Task: estimate the HSE result for an O vacancy next to 2 substitutional N on 2 neighboring O sites, near the interface of amorphous HfO2 on amorphous SiO2 (0.3 Å into the amorphous HfO2 from interface 1) (remark: one site in one model; involves a charge at which two N have bonded as N2 or its anion; the defect moves or rebonds away from this site; an unsure charge correction; this method missed its lab check).
Answer: (+6/+5) charge transition level above the a-HfO2 VBM 1.13 eV and (+5/+4) charge transition level above the a-HfO2 VBM 1.88 eV

Task: estimate the HISS result for an O vacancy near the interface of amorphous HfO2 on amorphous Al2O3 (5.5 Å into the amorphous HfO2 from interface 1, at a site bonded to 3 Hf) (remark: one site in one model; a metastable level in HSE06; not converged with the cell's size; the same calculation in HSE06 missed its lab check).
Answer: (+1/0) charge transition level above the a-HfO2 VBM 4.82 eV

Task: estimate the HSE06+D3(BJ) result for interstitial hydrogen near the interface between amorphous HfO2 and monolayer WSe2 (0.4 Å into the monolayer WSe2 from interface 2, bonded to 1 O at charge +1, bonded to 1 Hf at charge -1) (remark: one site in one model; one charge is only metastable; its depth differs with its charge; this method missed its lab check).
Answer: (+1/-1) charge transition level above the a-HfO2 VBM 4.38 eV and energy from the +1/-1 transition level up to the amorphous HfO2 CBM 1.17 eV